Relaxed structures from a DFT study of SiH3CH3 adsorbed on Si-terminated C54-TiSi2(111) precovered with 4.4 CH3CH(CH3)O per nm²

They can include metastable forms and reference structures, such as a clean host or a free molecule. Learned potentials proposed many of the starting structures, and made any amorphous part.

A slab (C19H48O6Si49Ti24), relaxed in rev-vdW-DF2 with the first 30 atoms held:
146
Lattice="11.8869 0 0 -3.2621 11.4608 0 0 0 25" pbc="T T F"
Si 0.07 2.651 6
Si 6.014 2.651 6
Si 2.945 6.471 6
Si 8.889 6.471 6
Si -0.123 10.292 6
Si 5.82 10.292 6
Si 3.042 1.896 6.934
Si 8.986 1.896 6.934
Si -0.026 5.716 6.934
Si 5.917 5.716 6.934
Si 2.849 9.536 6.934
Si 8.792 9.536 6.934
Ti 5.072 0.384 7.256
Ti 11.016 0.384 7.256
Ti 2.004 4.204 7.256
Ti 7.947 4.204 7.256
Ti -1.065 8.024 7.256
Ti 4.879 8.024 7.256
Ti -0.968 3.448 8.19
Ti 4.975 3.448 8.19
Ti 1.907 7.269 8.19
Ti 7.85 7.269 8.19
Ti -1.162 11.089 8.19
Ti 4.782 11.089 8.19
Si 1.062 1.936 8.512
Si 7.005 1.936 8.512
Si 3.937 5.757 8.512
Si 9.88 5.757 8.512
Si 0.868 9.577 8.512
Si 6.812 9.577 8.512
Si 9.928 1.189 9.449
Si 3.826 8.861 9.446
Si 3.991 1.195 9.461
Si 0.914 5.012 9.458
Si 6.857 5.014 9.451
Si -2.103 8.858 9.45
Si 2.936 3.449 9.715
Si 8.873 3.446 9.709
Si -0.141 7.27 9.715
Si 5.798 7.268 9.7
Si 2.727 11.089 9.744
Si 8.665 11.083 9.734
Si -0.094 2.693 10.541
Si 2.82 6.488 10.53
Si 8.766 6.482 10.519
Si 5.866 2.704 10.555
Si -0.196 10.38 10.699
Si 5.737 10.354 10.704
Ti 1.947 1.238 11.127
Ti 7.897 1.215 11.103
Ti -1.076 4.983 11.121
Ti 4.867 4.993 11.109
Ti 1.814 8.783 11.08
Ti 7.766 8.775 11.053
Ti 1.914 4.221 11.88
Ti 7.835 4.229 11.871
Ti -1.127 8.092 11.889
Ti 4.78 8.069 11.86
Ti 4.959 0.376 11.985
Ti 10.885 0.353 11.968
Si 9.879 2.713 12.237
Si 0.778 6.501 12.242
Si 6.71 6.517 12.233
Si -2.167 10.373 12.183
Si 3.764 10.364 12.205
Si 3.976 2.741 12.25
Si 3.115 6.44 12.888
Si 9.045 6.47 12.865
Si 0.306 2.487 13.009
Si 6.327 2.453 13.048
Si 6.013 9.36 13.544
Si 0.069 9.508 13.582
O 6.833 10.856 13.739
O 0.795 11.056 13.782
H -0.909 4.95 14.561
H 10.916 0.957 14.704
H 4.556 1.321 14.734
O 6.63 2.376 14.713
O 0.584 2.661 14.674
H 8.616 4.172 14.834
C 10.463 0.018 15.039
H -2.819 10.402 15.036
C 4.258 0.322 15.076
H 5.294 6.988 15.051
O 6.169 8.866 15.115
H 2.168 0.873 15.232
H 6.13 4.327 15.202
H -0.067 7.032 15.183
O 0.15 9.077 15.181
H 3.038 11.092 15.193
H 8.495 0.903 15.275
H 9.532 8.034 15.305
H 10.522 2.683 15.374
C -0.523 4.636 15.543
C -0.39 3.132 15.628
C 6.713 3.487 15.625
H 0.46 5.099 15.689
C 8.273 10.675 15.746
H 2.872 3.52 15.802
C 8.154 3.924 15.803
H 2.311 5.878 15.751
C 5.565 7.761 15.796
H 3.569 8.599 15.759
C 2.15 11.162 15.838
C 9.226 0.325 15.86
C 2.971 0.464 15.862
C -0.257 7.88 15.86
H 4.579 5.21 16.02
H 7.496 6.892 16.217
C -1.734 7.94 16.208
H 7.87 9.766 16.197
H 1.887 10.168 16.214
H 5.489 10.869 16.227
H 8.734 3.119 16.275
H -1.208 5.004 16.322
H -0.611 10.979 16.312
H 8.208 4.814 16.447
Si 3.188 4.854 16.381
C 4.311 8.257 16.495
H -3.154 11.289 16.531
H 5.671 0.347 16.688
H 9.522 0.927 16.735
H 3.148 1.193 16.67
H 9.853 7.024 16.739
H 5.08 2.711 16.839
C 6.596 7.204 16.763
H 1.656 7.764 16.882
H -1.932 8.797 16.869
C 0.023 2.696 17.027
C 6.115 3.061 16.958
H 0.136 1.609 17.102
H 3.863 7.461 17.104
C 0.587 7.761 17.121
H 4.554 9.095 17.168
H 0.982 3.152 17.306
H 6.189 6.336 17.303
H 6.711 2.243 17.391
H 6.883 7.969 17.503
H 6.121 3.901 17.669
H 0.35 6.828 17.654
H -0.738 3.017 17.756
H 0.375 8.607 17.794
C 2.995 4.869 18.259
H 1.939 4.824 18.56
H 3.512 4.008 18.708
H 3.426 5.784 18.692

A slab (C18H42O6Si48Ti24), relaxed in rev-vdW-DF2 with the first 30 atoms held:
138
Lattice="11.8869 0 0 -3.2621 11.4608 0 0 0 27.5" pbc="T T F"
Si 0.07 2.651 6
Si 6.014 2.651 6
Si 2.945 6.471 6
Si 8.889 6.471 6
Si -0.123 10.292 6
Si 5.82 10.292 6
Si 3.042 1.896 6.934
Si 8.986 1.896 6.934
Si -0.026 5.716 6.934
Si 5.917 5.716 6.934
Si 2.849 9.536 6.934
Si 8.792 9.536 6.934
Ti 5.072 0.384 7.256
Ti 11.016 0.384 7.256
Ti 2.004 4.204 7.256
Ti 7.947 4.204 7.256
Ti -1.065 8.024 7.256
Ti 4.879 8.024 7.256
Ti -0.968 3.448 8.19
Ti 4.975 3.448 8.19
Ti 1.907 7.269 8.19
Ti 7.85 7.269 8.19
Ti -1.162 11.089 8.19
Ti 4.782 11.089 8.19
Si 1.062 1.936 8.512
Si 7.005 1.936 8.512
Si 3.937 5.757 8.512
Si 9.88 5.757 8.512
Si 0.868 9.577 8.512
Si 6.812 9.577 8.512
Si 3.982 1.191 9.436
Si 9.926 1.191 9.437
Si 0.919 5.019 9.445
Si 6.863 5.019 9.445
Si -2.12 8.848 9.455
Si 3.823 8.848 9.454
Si 2.923 3.449 9.716
Si 8.866 3.449 9.716
Si -0.146 7.269 9.708
Si 5.797 7.269 9.708
Si 2.72 11.085 9.734
Si 8.663 11.085 9.734
Si 2.811 6.481 10.534
Si 8.755 6.481 10.534
Si -0.046 2.724 10.56
Si 5.897 2.724 10.559
Si -0.207 10.341 10.667
Si 5.736 10.341 10.668
Ti 1.967 1.195 11.054
Ti 7.911 1.195 11.054
Ti -1.104 4.997 11.069
Ti 4.84 4.997 11.07
Ti 1.809 8.789 11.089
Ti 7.752 8.789 11.089
Ti 1.922 4.211 11.939
Ti 7.866 4.211 11.939
Ti -1.136 8.056 11.901
Ti 4.808 8.057 11.901
Ti 4.926 0.329 11.999
Ti 10.87 0.329 11.999
Si -2.198 10.315 12.138
Si 3.746 10.315 12.139
Si 3.972 2.736 12.166
Si 9.915 2.736 12.166
Si 0.803 6.495 12.177
Si 6.747 6.495 12.177
Si 0.375 2.286 12.89
Si 6.318 2.287 12.89
Si 3.174 6.42 12.88
Si 9.118 6.419 12.881
Si 0.387 9.461 13.411
Si 6.33 9.461 13.413
O 0.561 11.172 13.692
O 6.505 11.172 13.693
O 1.193 3.427 13.903
O 7.137 3.425 13.904
H 3.199 1.469 14.507
H 9.146 1.47 14.507
H 0.489 5.209 14.651
H 6.434 5.208 14.65
H -1.948 11.28 14.725
H 3.996 11.283 14.726
C 3.392 0.449 14.891
C 9.337 0.45 14.892
H 1.51 7.085 14.894
H 7.453 7.084 14.898
O 0.96 9.076 14.929
O 6.9 9.076 14.932
C 0.835 4.243 15.062
C 6.778 4.243 15.062
H 4.808 3.359 15.235
H 10.752 3.357 15.237
H 2.894 4.899 15.273
H 8.837 4.899 15.276
H 5.439 0.833 15.44
H 11.384 0.833 15.441
C -1.15 11.346 15.479
C 4.793 11.35 15.48
C 1.234 7.866 15.629
C 7.176 7.866 15.632
H -0.819 7.175 15.705
H 5.124 7.174 15.709
C 4.514 0.479 15.909
C 10.459 0.479 15.91
C -0.275 3.613 15.873
C 5.667 3.614 15.873
C 2.107 4.416 15.872
C 8.049 4.416 15.874
H 3.259 8.536 15.927
H 9.2 8.536 15.93
H -0.987 10.35 15.913
H 4.954 10.356 15.918
H 2.472 3.429 16.201
H 8.413 3.43 16.204
H 1.771 0.558 16.282
H 7.714 0.566 16.28
H 1.426 10.937 16.317
H 7.37 10.937 16.318
H 0.08 2.707 16.383
H 6.021 2.707 16.382
C -0.003 7.428 16.399
C 5.939 7.428 16.403
C 2.43 8.14 16.529
C 8.372 8.141 16.532
H -0.619 4.326 16.639
H 5.324 4.326 16.638
H 4.25 1.166 16.728
H 10.194 1.166 16.729
H 1.917 5.028 16.765
H 7.858 5.029 16.767
H 0.214 6.55 17.026
H 6.156 6.551 17.031
H 2.768 7.223 17.033
H 8.71 7.224 17.036
H -0.342 8.241 17.06
H 5.599 8.241 17.063
H 2.167 8.883 17.3
H 8.108 8.884 17.302
